Compound  Symmetry  Method  Formation energy [eV per atom]
LuIrAl  Pnma  r2SCAN meta-GGA  -1.05